In experiments on KTaO3 (Pm-3m), the band gap is 3.5 eV (perovskite, approximate). GW (G0W0@PBE) predicts that KTaO3 (Pm-3m) has a calculated band gap of 3.4 eV. HISS gives SnC (P42/mnm) a calculated band gap of 2.3 eV. r2SCAN meta-GGA predicts that triclinic Mg2V2O7 has a calculated band gap of 3.1 eV. r²SCAN+rVV10 predicts that PtSnTe3S (P3m1) (-1% uniaxial strain along [11-20]) has a calculated band gap of 0.0 eV. r2SCAN meta-GGA predicts that Ga2Al2AsSb3 (P3m1) ((11-20) in-plane biaxial strain of +1%) has a calculated band gap of 0.0 eV. HSE06 hybrid DFT predicts that Nb2V2CN3 (P2/m) has a calculated band gap of 0.0 eV. HSE06 hybrid DFT predicts that K2BaMo2O8 (R-3m) has a calculated band gap of 6.2 eV. TASK gives AcRhH6 (R-3m) a calculated band gap of 3.3 eV. DFT-LDA gives ordered Sr0.5Ca0.5O (P4/mmm) ((1,1) superlattice) a calculated band gap of 3.2 eV. GGA-PBEsol predicts that NaCdP (F-43m) (using the NaCdAs cell parameters) has a calculated band gap of 0.0 eV. HISS gives CsKCaBrI3 (Imm2) a calculated band gap of 5.1 eV. HSE06 hybrid DFT gives LaRuNiP2 (I-4m2) a calculated band gap of 0.0 eV.